Calculated properties

r²SCAN+D3(BJ) predicts that a 2D slab of ZrTeS4 (C2/m) (5-layer) has an E_vac − E_CBM of 4.85 eV. DFT (PBEsol) predicts that the (010) face of ScIn4N5 (Cm) (7.0 Å thick layer) has an E_vac − E_CBM of 4.11 eV. HSEsol gives the (010) face of Cd3HgS3Se (Cm) (6.3 Å thick layer) an E_vac − E_CBM of 3.95 eV. DFT (LDA) predicts that a sheet of SnS (Cmc21) (2 layers) has an E_vac − E_CBM of 3.60 eV. Experimentally, SnS (Pnma) has an electron affinity of 3.65 eV (single crystal, 300 K, XPS and IPES). DFT (r2SCAN) predicts that the (10-10) face of caesium manganese bromide (CsMnBr3) (P63/mmc) (19.6 Å thick layer) (remark: not the ground state) has an E_vac − E_CBM of 2.70 eV. v2-sregTM predicts that the (100) face of TlSe-type InGaSe2 (4.0 Å thick layer) has an E_vac − E_CBM of 5.29 eV. DFT (r2SCAN) gives the (11-20) face of Cs5CuSb2 (R-3m) (9.5 Å thick layer) an E_vac − E_CBM of 1.72 eV. HISS predicts that the (11-20) face of trizirconium tetranitride (Zr3N4) (R-3m) (8.5 Å thick layer) has an E_vac − E_CBM of 1.78 eV. DFT (LDA) gives a (11-20) film of BaAlSnH (about 11 Å thick (on the ordered crystal's own axes), with I for the outermost H) an E_vac − E_CBM of 4.05 eV. DFT (LDA) gives the (001) surface of cotunnite-type MnF2 (Pnma) (10.3 Å film) (remark: not the ground state; doubtful: the cells may differ in a second way, such as a distortion that only some of them made, so their differences needn't come from the stated change) an E_vac − E_CBM of 4.26 eV. vdW-DF-C09 gives the (010) surface of LiCdInSe3 (Cm) (4.2 Å film) an E_vac − E_CBM of 3.72 eV. DFT (PBEsol) gives the (010) face of Sc2InAl2N5 (Imm2) (4.4 Å thick layer) an E_vac − E_CBM of 2.50 eV. DFT (r2SCAN) predicts that a 2D slab of ScAlCl6 (R3) (1-layer slab) has an E_vac − E_CBM of 4.01 eV. r²SCAN+D3(BJ) gives a sheet of ZrP2O6F2 (P-3m1) (2 layers) an E_vac − E_CBM of 3.45 eV. AM05 predicts that the (010) face of P4N6O (Pnnm) (6.9 Å thick layer) has an E_vac − E_CBM of 4.12 eV. MS2 gives a 2D slab of LiScI4 (C2/m) (1-layer slab) an E_vac − E_CBM of 4.40 eV. DFT (PBEsol) predicts that a (11-20)-oriented film of KCuCl2 (approximately 10 Å thick, indexed in the unit cell of the ordered structure) has an E_vac − E_CBM of 2.21 eV. hybrid DFT (HSE06) predicts that the (100) face of CuNiO2 (C2/m) (4.8 Å thick layer) (remark: doubtful: this k-mesh is coarse for a metal) has an E_vac − E_CBM of 3.33 eV. DFT (LDA) gives the (010) surface of Ag2HgGeSSe3 (Cm) (16.6 Å film) an E_vac − E_CBM of 5.49 eV. DFT (r2SCAN) gives the (110) face of MgVO3 (Cmcm) (4.7 Å thick layer) an E_vac − E_CBM of 3.15 eV. HISS+SOC predicts that the (010) surface of Ag2HgSiSe3Te (Cm) (12.5 Å film) has an E_vac − E_CBM of 4.45 eV. sX-LDA predicts that the (100) surface of RbAuSeS2 (C2/c) (9.1 Å film) (remark: doubtful: the cells may differ in a second way, such as a distortion that only some of them made, so their differences needn't come from the stated change) has an E_vac − E_CBM of 3.23 eV. rVV10 gives a 2D slab of Bi2Sb4S3Te6 (Cm) (2-layer) (remark: doubtful) an E_vac − E_CBM of 4.89 eV. DFT (LDA) predicts that a 2D slab of CdZn2Se3 has an E_vac − E_CBM of 4.13 eV.